DFT results

MgSnGe<sub>2</sub>O<sub>4</sub>, isolated sheet
functional: MACE-MPA-0 (machine-learned potential)
remark: doubtful: the cell and its end members may not have kept one structure
mixing energy relative to isostructural MgSn<sub>3</sub>O<sub>4</sub> and MgGe<sub>3</sub>O<sub>4</sub> sheets: -2.993 meV/atom